DFT results

Compound & Symmetry & System & Method & W–Te nearest-neighbour bond length for charge +2 [angstrom] & W displacement from the ideal lattice site, charge state +2 [angstrom] & W–Te nearest-neighbour bond length for charge +1 [angstrom] & W displacement from the ideal lattice site, charge state +1 [angstrom] & W–Te nearest-neighbour bond length for charge -1 [angstrom] & W displacement from the ideal lattice site, charge state -1 [angstrom] \\
\hline
Mg3CdTe4 & P-43m & W on Mg's site, an ordered alloy & r2SCAN+rVV10 & 2.65 & 0.01 & 2.71 & 0.08 & 2.79 & 0.01 \\